Simulation summary

- In$_{3}$Ga$_{2}$As$_{3}$Sb$_{2}$ (space group #44), +3% [010] uniaxial strain: AM05 calculated VBM–CBM gap 0.00 eV
- GeSbTe$_{3}$ (space group #160): HSE calculated VBM–CBM gap 0.00 eV
- C23H6F10O2S2 (space group P-1), at 1 GPa: HSE06+D3(BJ) calculated VBM–CBM gap 1.86 eV
- Sr$_{2}$TiRuO$_{6}$ (space group #225): LAK calculated VBM–CBM gap 0.00 eV
- WAs (space group #63): HSE calculated VBM–CBM gap 0.00 eV
- Na$_{3}$VTe$_{4}$ (space group #160), P = 4.5 GPa: HSE calculated VBM–CBM gap 0.59 eV
- Ta$_{3}$W$_{2}$Mo$_{3}$ (space group #44), ε$_{biax}$ = +1% in the (010) plane: AM05 calculated VBM–CBM gap 0.00 eV
- Pu (space group Fddd): LDA+SOC (remark: doubtful: it relaxed to a cell whose proportions differ from the given one's by over 8%) calculated VBM–CBM gap 0.00 eV; vs lab value: band gap = 0 eV (γ, orthorhombic, metallic, no gap)